DFT results

When CuNiMo (P6̄m2, No. 187) is calculated with HSE06, the calculated band gap is 0.0 eV.

We ran HISS on the In₂CuAu₈(001) surface (Immm, No. 71) (17.7 Å film) and found that its calculated band gap is 0.0 eV.

When a nanosheet of FeC₆Sn₂N₆ (P3̄, No. 147) (1 layer) is calculated with revTPSS, the calculated band gap is 3.9 eV.

When a nanosheet of VOBr₂ (vanadium(IV) oxybromide) (Immm, No. 71) (3 layers) is calculated with HISS, the calculated band gap is 1.6 eV.